We ran r²SCAN+SOC on Sn5Ge4C3 (Cm) (remark: doubtful) and found that its electronic density of states near the Fermi level (within about 0.4 eV) is 0.266 states/eV per atom. When PbZn3Se3Te (R3m, #160) (in the CdZn3Se3Te lattice) is calculated with r²SCAN, the lowest q = 0 optical phonon frequency ν_opt (minus sign if imaginary) is -27.55 cm-1. We ran GAM on the sodium thallium niobium oxide Na2TlNbO4 (I-42m, #121) (ε_biax = -2% in the (001) plane) and found that its static k value is 16.9. We ran r²SCAN+D3(BJ)-ATM on La4N2S3 (C2/c, #15) and found that its mean clamped-ion dielectric constant is 6.323 and its zero-frequency electronic refractive index (directional average) is 2.515. When CsAcSSe (R3m) is calculated with r²SCAN, the volume is 37.2 Å3/atom. When intermetallic LaAu2Al (R-3m, #166) is calculated with PET-OMat-S (machine-learned potential) (remark: doubtful: it relaxed to a cell whose proportions differ from the given one's by over 8%), the G_VRH is 22.80 GPa, the VRH-averaged elastic modulus E is 62.60 GPa, the elastic stiffness coefficient c11 is 127.3 GPa, the elastic stiffness coefficient c12 is 63.95 GPa, the elastic stiffness coefficient c13 is 68.69 GPa and the elastic stiffness coefficient c33 is 90.47 GPa. When In2Ga2N3Sb (R3m, #160) is calculated with GGA-PBEsol, the volume is 17.1 Å3/atom. When the calcium copper phosphide CaCu2P2 (P-3m1, #164) is calculated with GGA-PBEsol, the enthalpy of formation is -0.52 eV per atom. When the potassium cadmium aluminum sulfide KCd2AlS4 (I-42m, #121) is calculated with GGA-PBEsol, the G_VRH is 11.97 GPa, the VRH-averaged elastic modulus E is 32.64 GPa, the elastic stiffness coefficient c11 is 91.25 GPa, the elastic stiffness coefficient c12 is 51.71 GPa and the elastic stiffness coefficient c13 is 40.09 GPa. We ran r²SCAN on FePd2Cu (Fmmm) and found that its cell parameter a is 5.570 Å, its cell length b is 5.571 Å, its lattice constant c is 6.958 Å, its volumetric mass density is 10.22 g/cm3, its mean distance to the closest neighbouring atom is 2.628 Å and its mean interatomic distance between copper and its 12 nearest neighbouring atoms is 2.680 Å. When the barium calcium selenide Ba2CaSe3 (P-3m1, #164) is calculated with r²SCAN, the computed lowest direct band-gap energy E_dir is 2.720 eV. When the indium gallium arsenide InGa3As4 (Amm2, #38) is calculated with HSE, the computed band gap is 0.94 eV. Experimentally, In0.25Ga0.75As (alloy, F-43m) has a band gap of 1.18 eV (film, strained on GaAs, optical measurement). We ran PBEsol+SOC on CrAu4 (C2/m) (+3% biaxial strain in the (001) plane) and found that its magnetic moment per atom is 0.00 μB per atom. When the gold aluminum silicide AuAl4Si (P4/mmm, #123) is calculated with HSE, the electronic density of states near the Fermi level (within about 0.2 eV) is 0.255 states/eV per atom. We ran HSE on the copper germanide Cu5Ge (R32, #155) and found that its electronic density of states near the Fermi level (within about 0.2 eV) is 0.226 states/eV per atom. We ran SCAN on the strontium palladium arsenide SrPd2As2 (I4/mmm, #139) and found that its electronic density of states near the Fermi level (within about 0.2 eV) is 0.379 states/eV per atom. When the magnesium molybdenum phosphide Mg3MoP4 (Pmn2_1, #31) is calculated with PET-OMAD-S (machine-learned potential) (remark: without LO-TO splitting), the highest Γ-point phonon frequency is 424 cm-1. We ran r²SCAN on intermetallic V8Pd (I4/mmm, #139) (at p = 3 GPa) and found that its lowest q = 0 optical phonon frequency ν_opt (minus sign if imaginary) is 147.8 cm-1. We ran MACE-MPA-0 (machine-learned potential) on Sn4GeTe5 (R-3m, #166) (remark: without LO-TO splitting) and found that its highest Γ-point phonon frequency is 139 cm-1. We ran WC on InAl2N3 (P3m1) (-1% uniaxial strain along [0001]) and found that its strain energy is 1.361 meV/atom and its uniaxial stress (tension positive) is -3.407 GPa. We ran r²SCAN on the tin silicide SnSi7 (R3, #146) (in the GeSi7 lattice) and found that its mean distance to the closest neighbouring atom is 2.344 Å and its ⟨d⟩ from the Sn site to its 4 NNs is 2.558 Å. We ran HSE on ScBr2I (P6_3/mmc, #194) and found that its computed band gap is 0.00 eV. When the thorium thallium indium fluoride ThTlInF6 (P-6, #174) (ε_biax = +1.5% in the (0001) plane) is calculated with HSE, the computed band gap is 3.48 eV. When the cesium potassium silver antimonide Cs3KAg2Sb2 (Pm, #6) is calculated with GGA-PBEsol, the longitudinal sound velocity vl (polycrystalline) is 2.275 km s⁻¹, the speed of sound (shear waves, polycrystal) is 1.168 km s⁻¹ and the elastic Debye temperature θD is 115.3 K. When TiMoS4 (R3m) is calculated with r²SCAN+SOC, the electronic density of states near the Fermi level (within about 0.2 eV) is 0.287 states/eV per atom. When the indium gallium aluminum phosphide InGa2Al3P6 (Pmm2, #25) is calculated with PET-OMAD-S (machine-learned potential), the lowest q = 0 optical phonon frequency ν_opt (minus sign if imaginary) is 61.52 cm-1, the κl,avg (300 K) is 22.20 W m-1 K-1 and the directionally averaged lattice thermal conductivity at 300 K without isotope scattering is 22.51 W m-1 K-1. We ran HSE on Pb3Sn2S2Se3 (R3m, #160) (ε_biax = -1.5% in the (11-20) plane) and found that its computed band gap is 0.15 eV. We ran rVV10 on SnMoS4 (Cm) (+3% biaxial strain in the (100) plane) (remark: without LO-TO splitting) and found that its highest Γ-point phonon frequency is 350 cm-1. We ran BEEF-vdW on intermetallic YTi5Al4 (P4/mmm, #123) (in the YSc5Al4 lattice) and found that its magnetic moment per atom is 0.35 μB per atom. When the barium strontium silicide Ba7SrSi16 (Pm, #6) is calculated with GGA-PBEsol, the CBM effective mass is 0.35 m0. When the cadmium bismuth lead oxide CdBi2PbO6 (R3, #146) is calculated with SevenNet-l3i5 (machine-learned potential), the elastic stiffness coefficient c44 is 26.20 GPa, the νH is 0.367, the longitudinal sound velocity vl (polycrystalline) is 3.625 km s⁻¹, the speed of sound (shear waves, polycrystal) is 1.660 km s⁻¹ and the elastic Debye temperature θD is 221.7 K. When MgCdZn2O4 (P-42m) is calculated with GGA-PBEsol (remark: without LO-TO splitting), the highest Γ-point phonon frequency is 513 cm-1.